Calculated properties

At the r²SCAN level, Sc3NiSi3 (space group C2/m) shows an excess of occupied over unoccupied states in the immediate vicinity of E_F of 16 % and a min(DOS just below E_F, DOS just above E_F) of 0.38 per eV per atom.